formula, system, theory, remark, "⟨ε^S⟩, static relative permittivity", clamped out-of-plane static dielectric constant with the long axis normal to the film and the 2-fold axis in-plane, mean high-frequency relative permittivity, "minimum principal static dielectric constant (clamped, constant strain)", intermediate principal value of the clamped static dielectric tensor, largest principal static dielectric constant at fixed strain
monoclinic ZrO2 (P21/c) alloyed with Ti at 6.25% of the metal sites, "epitaxially strained to the (001) plane of the polar phase at -3% biaxial strain, in its own lowest-energy orientation, single Zr30Ti2O64 SQS", DFT (LDA), not checked against measurements, 19.3, 16.1, 5.48, 15.9, 20.3, 21.7